DFT results

1. a-InGaZnO4 (low density, 5.24 g/cc), Zn atom (bonded to 4 O; 3.75 Å from the defect) at an O vacancy holding one H (charge -1; as H on metal; the missing O was bonded to 2 In and 1 Ga; nearest metals Ga at 1.8 Å, In at 2.2 Å, In at 2.5 Å, Ga at 3.2 Å and In at 3.5 Å): r2SCAN (remark: not checked against measurements; a learned potential made the glass; metals trap two of the electrons, and in HSE06 such forms are almost never as stable as charge +1; includes a lasting rearrangement of the glass; without the cell's charged background, about 0.2 eV higher per unit of positive charge; with the core hole its sign may differ) Zn 1s binding energy shift without final-state effects, relative to the Zn average in the defect-free film 0.06 eV, change in the atom's initial-state Zn 1s binding energy on introducing the defect 0.07 eV